First-principles data

When Sr3In8Sn3 (Cm) is calculated with r2SCAN+rVV10, the ΔE$_f$ is -0.40 eV/atom.